r²SCAN gives the Mg_Sr^{×} defect in Sr3MgP in Pm-3m (40 atoms per supercell) a mean outward shift of the defect site's first shell of neighbours of -0.296 Å and a largest shift of a host atom of 0.296 Å.

LDA predicts that the (100) surface of VNiGe in P21/m (10.9 Å film) has a density of states within about 0.2 eV of the Fermi level of 0.787 states/eV per atom.

MS-PBEl predicts that LaCuNiGe2 in Cmme has a density of states within about 0.4 eV of the Fermi level of 0.427 states/eV per atom.

N12 gives the (010) surface plane of TiTaMo3 in Fmm2 (4.5 Å slab) a density of states within about 0.2 eV of the Fermi level of 1.115 states/eV per atom.